Simulation summary

[detailed balance with unit sticking on optB88-vdW//rev-vdW-DF2] NH3 adsorbed on N/Ti-terminated TiN(100) (remark: the same calculation in rev-vdW-DF2 missed its lab check on binding energies): log10 of the desorption rate constant in s⁻¹ (200 °C) = 6.7, log10 of the desorption rate constant in s⁻¹ (300 °C) = 8.1, log10 of the desorption rate constant in s⁻¹ (400 °C) = 9.1